Formula	Symmetry	Functional	Result
GdFeO3	Pnma	r²SCAN+U	K/G 2.18; longitudinal speed of sound 6.41 km s⁻¹; S-wave velocity VS 3.42 km s⁻¹; average speed of sound 3.82 km s⁻¹; Debye temperature 503 K; minimum lattice thermal conductivity 1.4 W/(m K)
tetragonal Ca-La-Y-Rh compound CaLa2YRh	P4/mmm	DFT (r2SCAN)	plasma frequency ωp 2.95 eV; root-mean-square Fermi velocity 2.98 ×10⁵ m/s; interconnect figure of merit ρλ 18.8 ×10⁻¹⁶ Ω m²; lowest plasma frequency ωp 2.90 eV; ħω_p (max) 2.97 eV; resistivity–mean free path product along the best axis 18.5 ×10⁻¹⁶ Ω m²
tetragonal Mo-Pt-Cu compound Mo2Pt9Cu	P4/mmm	DFT (r2SCAN)	DOS(EF) (with SOC) 0.59 per eV per atom
monoclinic PSe	C2/m	r²SCAN+rVV10 shifted to the HSE06 gap	theoretical onset energy in excess of the band gap Eg 0.49 eV; energy at which direct absorption first reaches 10 per micrometre 2.80 eV; absorption coefficient at 589 nm from direct transitions 4.1 per μm; theoretical maximum power conversion efficiency of a 0.5 μm thick solar cell from direct absorption 17.8 %
monoclinic Sc2FeGeSi	C2/m	DFT (r2SCAN)	magnetic moment per atom 0.00 μB/atom
tetragonal rubidium calcium copper bromide (Rb2CaCuBr6)	P4/mmm	r²SCAN+rVV10	enthalpy of formation -1.59 eV per atom
orthorhombic OsSe2Cl12	Fdd2	r²SCAN+rVV10	shortest Se–Cl bond length 2.18 Å; shortest Os–Cl bond length 2.32 Å
tetragonal V-W-Cr compound VW3Cr2	P4/mmm	DFT (r2SCAN)	CIE L* 80; color coordinate a* -1; CIE 1976 b* coordinate 0.00; chroma (C*ab) 1
FeCoIrGa	F-43m	DFT (r2SCAN)	normalized volume derivative of the magnetic moment, (V/M)(dM/dV) 0.28; bulk modulus B 220 GPa
tetragonal strontium iridium germanide (SrIrGe3)	I4mm	DFT (r2SCAN)	enthalpy of formation -0.58 eV per atom
Rb2KUSe4	P2/m	r²SCAN+rVV10	electron effective mass m* 8.30 m_e
tetragonal Sn2AsSe	I4_1/amd	r²SCAN+rVV10	plasma frequency ωp 5.63 eV; root-mean-square Fermi velocity 9.55 ×10⁵ m/s; interconnect figure of merit ρλ 15.4 ×10⁻¹⁶ Ω m²; lowest plasma frequency ωp 3.48 eV; ħω_p (max) 6.45 eV; resistivity–mean free path product along the best axis 11.9 ×10⁻¹⁶ Ω m²
hexagonal yttrium phosphide (Y7P3)	P6_3mc	r²SCAN+rVV10	number of electrons per f.u. not assigned to any atom 0.13
monoclinic C4H8CuN2O4	P2_1/c	r²SCAN+rVV10	depth of the other spin channel's band edge below the valence band maximum 0.08 eV; spin splitting between the conduction band edges 0.04 eV
cubic Sc-Mg-Hg compound Sc2MgHg	Fm-3m	DFT (r2SCAN)	enthalpy of formation -0.27 eV per atom
YCrGe3	P63/mmc	DFT (r2SCAN)	theoretical band-gap energy 0.00 eV